Calculated properties

Calculations on tetragonal CuPtCd4 in P4/mmm with HSE06 (remark: doubtful) yield an enthalpy of mixing ΔH_mix from the Fm-3m end members PtCd2 and CuCd2 of 2.614 meV per atom.